Ca2YCu3 in P4/mmm was studied in HISS, where its density of states within about 0.2 eV of the Fermi level equals 0.588 states/eV per atom.

hexagonal WMoTaC3 in P-6 was studied in BLYP, where its density of states within about 0.2 eV of the Fermi level equals 0.388 states/eV per atom.

Within GW (G₀W₀@HSE06), KBeBr3 in Cmc21 is found to have a theoretical band gap of 7.14 eV.

rhombohedral CdMg3Se4 in R-3m was studied in mBEEF, where its volume equals 21.1 Å³/atom.

15R-zinc(II) sulfide in R3m (+0.8% biaxial strain in the (0001) plane) was studied in r2SCAN, where its lowest optical phonon at the zone centre (negative if imaginary) equals 49.82 cm⁻¹, its mean electronic relative permittivity equals 5.389, its long-wavelength refractive index (mean over directions) equals 2.321 and its birefringence (extraordinary less ordinary index) equals 0.006. Experiment gives unstrained ZnS (F-43m) a refractive index of 2.26 (infrared ATR crystal). Experiment gives unstrained ZnS (phase not stated) an electronic permittivity of 5.13. Experiment gives unstrained ZnS (wurtzite, P63mc) a size of the birefringence of 0.02.

orthorhombic CaAg3Si2 in Cmmm was studied in r2SCAN, where its density of states within about 0.2 eV of the Fermi level equals 0.294 states/eV per atom, its Drude plasma energy (mean over directions) equals 5.907 eV and its resistivity times mean free path, ρλ (mean over directions) equals 13.52 10⁻¹⁶ Ω m².

Within SevenNet-0 (machine-learned potential), tetragonal PtGaSi in P4/nmm (remark: doubtful: it relaxed to a cell whose proportions differ from the given one's by over 8%) is found to have a shear modulus (Hill average) of 21.81 GPa, a Young's modulus (Hill average) of 62.02 GPa, an elastic constant C11 of 168.4 GPa, an elastic constant C12 of 108.4 GPa, an elastic constant C13 of 118.5 GPa and an elastic constant C33 of 161.4 GPa.

Within PBEsol, FeIr4Ge3 in P4/mmm is found to have a volume of 14.0 Å³/atom.